1. wurtzite GaN in P63mc, Fe on Ga's site next to interstitial Li, charge 0, Cs symmetry, local vibrational mode: the 4th highest of 6, mostly of atoms other than the defect's Li, in a phonon gap: DFT-r2SCAN KE(N)/KE(mode) for N at 1.88 Å from defect Li (higher ratio of 2 such atoms) 0.40, fractional contribution to the mode's kinetic energy from the smaller contributor of 2 nitrogen atoms 1.88 Å from the defect's lithium 0.36, fractional contribution to the mode kinetic energy from a Fe neighbour 2.34 Å away from the Li of the defect 0.03, fractional contribution to the mode kinetic energy from a Ga neighbour 2.34 Å away from the Li of the defect 0.02
2. amorphous InZnO_x (In/Zn = 1/1), Zn atom (with a share of the trapped electrons; neighbours O at 1.98, 1.98 and 2.12 Å; nearest metal Zn at 2.50 Å; 2.16 Å from the defect) at an O vacancy holding one H (charge -1; as H on metal; the missing O was bonded to 1 In and 3 Zn; nearest metals Zn at 2.2 Å, Zn at 2.2 Å, Zn at 2.2 Å, In at 2.3 Å and Zn at 2.7 Å): DFT-r2SCAN (remark: such values missed their lab check; a learned potential made the glass; it may ionize in a larger cell; metals trap two of the electrons, and in HSE06 such forms are almost never as stable as charge +1) ⁶⁷Zn NQCC (C_Q) 20.0 MHz, quadrupolar asymmetry parameter ηQ 0.33
3. gaseous CrO2Cl2, name: dichlorodioxochromium: binary-encounter-Bethe (BEB) theory on G0W0 levels//ωB97X-D3(BJ) (remark: not checked against measurements) maximum of the total ionization cross section σ_ion(E) for electron collisions 12.3 Å², electron energy at the peak of the ionisation cross section 84 eV
4. V2N in P-31m, In migration by the vacancy mechanism, on V's site, paired with a vacancy of V: RPBE on r2SCAN geometries (remark: not checked against measurements; the host rearranges differently round the pair and the lone vacancy) Eb(solute–vacancy), with Eb > 0 for attraction 0.85 eV
5. HfSiO4 glass, reaction Si-O + H2S → Si-SH + H-O of one molecule with one Si-O bond, at one 1.65 Å bond picked as typical, with the attacked Si bonded to 4 O, and the leaving O to 1 Si and 2 Hf at angles of 95° and 127° to the bond, before the molecule comes: r2SCAN+rVV10 (remark: a learned potential made the glass) net charge on the attacked Si by Bader partitioning 3.23 e, Bader charge on the leaving O atom -1.50 e
6. Co(acac)3 adsorbed on Si-terminated CoSi2(111) precovered with 6.1 H per nm², 1.49 nm² cell, acac: acetylacetonate: rev-vdW-DF2 net charge of the adsorbed species by Bader analysis -1.14 e, ΔWF on adsorption -1.25 eV, largest harmonic frequency of the adsorbed species 3117 cm-1
7. aqueous oxidation of the Si-Sb bond of SiH2(OH)-SbH2 (a cluster model of antimony-doped silicon) by peracetic acid, 3 further explicit waters, etchant at 1 mol/L, an alternative to the lowest path found, multistep oxidation: r2SCAN-D4/SMD//B3LYP-D4 (remark: this method missed its lab check) Gibbs energy of activation at 25 °C taken as the largest increase from the reactants or any preceding minimum 88.8 kJ/mol
8. hydroxylated (0001) surface of α-Al2O3 with a bridging OH density of 15.3 nm⁻², Al atom (in C4H10AlO; bonded to O and C, and to 3 O of the surface) of the adsorbed product of the step O-H* + AlMe2(OiPr) → O-AlMe(OiPr)* + CH4, coverage 0.73 per nm²: HSE06 ΔSCF on r2SCAN+rVV10 geometries (remark: its lab check passed, but had no case like this; the product may have lower forms) ΔBE(Al 2p3/2) vs. the substrate peak 0.05 eV